When Au₂Cu₂SbSn (I4mm, tetragonal) (ε_biax = -1% in the (001) plane) is calculated with GGA-PBEsol, the lowest zone-centre optic mode frequency (negative when imaginary) is 38.58 cm-1.